Calculated properties

Within r2SCAN+U, Fe3VO7 in R3m is found to have an atomic volume of 12 Å3/atom. SiP2N4S in Cc was studied in r2SCAN+rVV10, where its density ρ equals 3.01 g/cc, its E_hull (compound itself excluded from the hull) equals 166 meV atom⁻¹ and its cohesive energy E_c equals 4.78 eV atom⁻¹. lanthanum fluoride in Fm-3m was studied in DD-RSH-CAM with spin-orbit coupling, where its offset of the lowest direct gap above the band gap calculated with DD-RSH-CAM equals 0.00 eV. Within r2SCAN+U+rVV10, Cs2NaLuAl2V8Si14O46 in P1 is found to have a magnetization M of 0.1 μ_B/atom. Within HSE06, ordered Sr0.5Ca0.5HfO3 in Pmn2_1 is found to have a calculated VBM–CBM gap of 6.1 eV. MoFe3Al6Si2 in C222 (no spin) was studied in r2SCAN, where its K_0 equals 174 GPa. W2FePd in P4/mmm was studied in r2SCAN, where its enthalpy of formation equals 0.2 eV atom⁻¹. The (001) surface of C42H22O2N6S8 in P-1 was studied in r2SCAN+rVV10, where its specific surface energy equals 0.1 J/m². Ba3Lu2Bi2O11 in R-3m was studied in r2SCANh, where its calculated VBM–CBM gap equals 2.4 eV. TiV2S7 in P-1 was studied in r2SCAN+rVV10, where its density ρ equals 3.37 g/cc, its E_hull (compound itself excluded from the hull) equals 28 meV atom⁻¹, its cohesive energy E_c equals 4.71 eV atom⁻¹ and its total density of states (TDOS) at E_F equals 0.14 per eV per atom. Within r2SCAN+rVV10, Si3As2S3 in Fm-3m is found to have an enthalpy of formation of -0.4 eV atom⁻¹. Within r2SCAN, Ru3O8 in P21/c is found to have a shear modulus of elasticity of 66 GPa and a modulus of elasticity in tension of 167 GPa. Within r2SCAN, ScTi2Mn in P6_3/mmc is found to have a density ρ of 4.39 g/cc, an E_hull (compound itself excluded from the hull) of 201 meV atom⁻¹, a cohesive energy E_c of 4.02 eV atom⁻¹ and a total density of states (TDOS) at E_F of 0.81 per eV per atom. Within r2SCAN, AlSeF7 in Cc is found to have a magnetization M of 0.0 μ_B/atom. Within r2SCAN, an ordered Ga0.5Al0.5N(130) slab in Pmc2_1 is found to have a specific surface energy of 2.2 J/m². MnPtCu in Pmmm was studied in r2SCAN, where its density ρ equals 12.70 g/cc, its cohesive energy E_c equals 4.74 eV atom⁻¹ and its total density of states (TDOS) at E_F equals 0.151 per eV per atom. Rb4CuPdS4 in C2/m was studied in HSE06, where its calculated minimum direct energy gap equals 2.29 eV. Hf2NbCrC4 in R-3m was studied in r2SCAN, where its calculated VBM–CBM gap equals 0.0 eV. GdIrO3 in R-3 was studied in r2SCAN, where its largest atomic magnetic moment equals 6.81 μ_B, its magnetization equals 0.00 T and its ferromagnetic stabilization energy relative to the lowest competing magnetic order equals -2 meV per magnetic atom. Fe2MoO5 in P2_1/m was studied in r2SCAN+U, by a search for non-collinear orders, where its net magnetisation with non-collinear spins allowed equals 0.00 μB per formula unit. Ni3Pd5Ag in I4mm (double counting: fixed, bands: pbesol, kelvin: 600) was studied in PBEsol+DMFT at 600 K with a fixed double counting, where its share of the density of states projected onto magnetic ions at the poorer gap edge in dynamical mean-field theory (0 if there is no gap or a wide band sets it) equals 0.00 %. SrSn2O5 in C2/c was studied in r2SCAN, where its magnetization M equals 0.0 μ_B/atom. Within r2SCAN+rVV10, the (13-41) surface of K3SbTe3Se in R3m is found to have a specific surface energy of 0.3 J/m². LiZn2FeTe4 in I-42m was studied in r2SCAN+rVV10, where its shear modulus of elasticity equals 15 GPa and its modulus of elasticity in tension equals 41 GPa. Within r2SCAN+U+rVV10, ZnMn2UO6 in R3 is found to have a calculated minimum direct energy gap of 1.27 eV. MgSO3·5H2O in P1 was studied in r2SCAN, where its atomic volume equals 8 Å3/atom. BaSnNbN3 in P2_1/c was studied in r2SCAN, where its enthalpy of formation equals -0.9 eV atom⁻¹. Nb2VO3 in P4/mmm was studied in r2SCAN, where its K_0 equals 233 GPa. Within r2SCAN, Fe11Co2Rh3 in Pm-3m is found to have an enthalpy of formation of -0.2 eV atom⁻¹. nickel sesquioxide in Fdd2 (double counting: following, bands: r2scan, kelvin: 600) was studied in r2SCAN+DMFT at 600 K, paramagnetic, where its largest long-time local moment (z component, paramagnetic DMFT) equals 0.94 μ_B and its largest single-axis instantaneous local moment from dynamical mean-field theory equals 1.35 μ_B. Mn2Te2Se in C2/m was studied in r2SCAN+rVV10, where its enthalpy of formation equals -0.6 eV atom⁻¹. MnAlZrO5 in Cmc2_1 was studied in r2SCAN+U, where its density ρ equals 4.44 g/cc and its E_hull (compound itself excluded from the hull) equals 88 meV atom⁻¹.